Computed values

- zinc-blende SiGe (F-43m), Pd on Si's site, an ordered alloy, charge +2: r2SCAN (remark: such values missed their lab check; one k-point can split like atoms by about 0.3 eV; the frozen core may make Si's shifts 10 to 20% too large) initial-state Si 2p binding-energy shift from the perfect crystal (mean over 11 atoms 3.9 Å from the defect's centre) 0.44 eV, initial-state Si 2p binding-energy shift from the perfect crystal (one atom 4.0 Å from the defect's centre) 0.45 eV
- c-silicon, Te-Te pair (Te_Si–Te_Si), q = +2: r2SCAN (remark: such values missed their lab check; one k-point can split like atoms by about 0.3 eV; the frozen core may make Si's shifts 10 to 20% too large) initial-state Si 2p binding-energy shift from the perfect crystal (mean over 3 atoms 2.9 Å from the defect's centre) 1.10 eV, initial-state Si 2p binding-energy shift from the perfect crystal (mean over 3 atoms 3.7 Å from the defect's centre) 1.10 eV, initial-state Si 2p binding-energy shift from the perfect crystal (mean over 2 atoms 3.9 Å from the defect's centre) 0.64 eV, initial-state Si 2p binding-energy shift from the perfect crystal (mean over 2 atoms 4.3 Å from the defect's centre) 0.61 eV, initial-state Si 2p binding-energy shift from the perfect crystal (mean over 3 atoms 4.4 Å from the defect's centre) 0.51 eV, initial-state Si 2p binding-energy shift from the perfect crystal (mean over 3 atoms 4.9 Å from the defect's centre) 0.47 eV
- β-silicon nitride, vacancy-Hf pair (Vac_N–Hf_Si), charge state +3, at the N site with 3 Si neighbors at 1.73 Å: r2SCAN (remark: such values missed their lab check; the frozen core may make Si's shifts 10 to 20% too large) initial-state Si 2p binding-energy shift from the perfect crystal (one atom 3.0 Å from the defect's centre) 2.46 eV, initial-state Si 2p binding-energy shift from the perfect crystal (mean over 2 atoms 3.1 Å from the defect's centre, the lower in value of 2 sorts there) 1.23 eV, initial-state Si 2p binding-energy shift from the perfect crystal (one atom 3.1 Å from the defect's centre, the higher in value of 2 sorts there) 2.31 eV